Calculated properties

According to r²SCAN, amorphous Se0.55Ge0.28Te0.17 (remark: a learned potential made the glass) has a total dielectric constant (electronic + ionic) of 10.790.
According to r2SCAN+rVV10, amorphous Si68B17La15 oxynitride with 60% N (remark: a learned potential made the glass) has a harmonic vibrational heat capacity per unit mass at 500 K of 0.751 kJ/(kg K) and a harmonic vibrational heat capacity per unit mass at 600 K of 0.802 kJ/(kg K).